At the r2SCAN+rVV10 level, KHgI3·H2O [Pna21] shows a n(K 3p) per atom summed over filled states of 6.0, a band center ε_3p − E<sub>VBM</sub> of occupied K states of -12.55 eV, a n(Hg 5d) per atom summed over filled states of 10, a band center ε_5d − E<sub>VBM</sub> of occupied Hg states of -6.10 eV, a n(O 2p) per atom summed over filled states of 5.0 and a band center ε_2p − E<sub>VBM</sub> of occupied O states of -4.86 eV.
At the r2SCAN level, Ba<sub>4</sub>Mg [No. 139] shows a n(Ba 5p) per atom summed over filled states of 6.0 and an E<sub>F</sub>-referenced center of mass of the occupied Ba 5p partial DOS of -14.77 eV.
At the r2SCAN level, Hf<sub>3</sub>Cu<sub>4</sub>Sn<sub>4</sub> [No. 121] shows a n(Sn 5p) per atom summed over filled states of 3.1 and an E<sub>F</sub>-referenced center of mass of the occupied Sn 5p partial DOS of -2.73 eV.
At the r2SCAN level, Hf<sub>2</sub>PdPt [No. 31] shows a n(Hf 5d) per atom summed over filled states of 2.9, an E<sub>F</sub>-referenced center of mass of the occupied Hf 5d partial DOS of -2.78 eV, a n(Pd 4d) per atom summed over filled states of 9.1, an E<sub>F</sub>-referenced center of mass of the occupied Pd 4d partial DOS of -4.09 eV, a n(Pt 5d) per atom summed over filled states of 8.8 and an E<sub>F</sub>-referenced center of mass of the occupied Pt 5d partial DOS of -4.33 eV.